First-principles data

formula & system & method & remark & result \\
\hline
C_O+H near the a-SiO$_2$/a-InGaZnO$_4$ interface (model 2) & 3.4 Å deep in a-InGaZnO$_4$, measured from interface 2 & HISS & one site in one model; a metastable level in HSE06; the glass itself may hold the carrier; the passivant doesn't stay bonded at the defect; includes a wider rearrangement of the stack; an unsure charge correction; its depth differs with its charge; the same calculation in HSE06 missed its lab check & trap energy E$_T$ − E$_V$ for the +7/+5 transition, with respect to the a-InGaZnO$_4$ valence band 2.99 eV; trap energy E$_T$ − E$_V$ for the +5/+3 transition, with respect to the a-InGaZnO$_4$ valence band 3.40 eV \\
an O vacancy with added N near the interface of amorphous Al2O3 on amorphous InGaZnO4 & 0.6 Å into the amorphous Al2O3 from interface 1 & DFT-HSE06 & one site in one model; one charge is only metastable; the passivant doesn't stay bonded at the defect; the defect moves or rebonds away from this site; includes a wider rearrangement of the stack; its depth differs with its charge; this method missed its lab check & trap energy E$_T$ − E$_V$ for the +4/+3 transition, with respect to the a-InGaZnO$_4$ valence band 2.77 eV \\
Si_Hf + H near the interface of amorphous HfO$_2$ on amorphous InGaZnO$_4$ & 2.6 Å deep in a-HfO$_2$, measured from interface 1 & HISS & one site in one model; includes a wider rearrangement of the stack; involves a charge at which the stack's own anions bond to each other; its depth differs with its charge; the same calculation in HSE06 missed its lab check & trap energy E$_T$ − E$_V$ for the +3/+1 transition, with respect to the a-InGaZnO$_4$ valence band 2.21 eV \\